formula, case, theory, remark, quadrupole coupling C_Q of ¹⁷O [MHz]
amorphous Ga-Zn oxide (Ga:Zn = 1:5), "O atom (bonded to 4 Zn; 3.39 Å from the defect) at an O vacancy holding one H (charge -1; as H on metal; the missing O was bonded to 4 Zn; nearest metals Zn at 1.9 Å, Zn at 2.0 Å, Zn at 2.1 Å, Zn at 2.2 Å and Zn at 3.4 Å)", LAK on r2SCAN geometries, "such values missed their lab check; a learned potential made the glass; it may ionize in a larger cell; metals trap two of the electrons, and in HSE06 such forms are almost never as stable as charge +1; the sign means little, as η is near 1", -2.10
Ga-Zn-O in the amorphous phase (Ga:Zn at. ratio 2:1), "O atom (bonded to 3 Ga; 2.70 Å from the defect) at an O vacancy holding two H (charge +2; as one H on metal and a hydroxyl; the missing O was bonded to 2 Ga and 1 Zn; nearest metals Zn at 1.7 Å, Ga at 1.8 Å, Ga at 3.1 Å, Ga at 3.3 Å and Ga at 3.3 Å)", LAK on r2SCAN geometries, such values missed their lab check; a learned potential made the glass; includes a lasting rearrangement of the glass, 5.88
"In-Ga-Zn oxide (amorphous, 1:1:4 metal atomic ratio)", "O atom (bonded to 2 Ga and 2 Zn; to 2 Ga and 1 Zn without the defect; 3.45 Å from the defect) at an O vacancy holding one H (charge +1; as H on metal; the missing O was bonded to 2 Ga and 2 Zn; nearest metals Ga at 1.8 Å, Ga at 1.9 Å, Zn at 2.5 Å, Zn at 2.7 Å and Zn at 3.3 Å)", LAK on r2SCAN geometries, such values missed their lab check; a learned potential made the glass; includes a lasting rearrangement of the glass, 3.73
"In-Ga-Zn oxide (amorphous, 2:1:3 metal atomic ratio)", "O atom (bonded to 2 In and 2 Zn at 2.00 to 2.19 Å), quenched sample no. 7, free of defects", r2SCAN with semicore states, such values missed their lab check; a learned potential made the glass, -3.06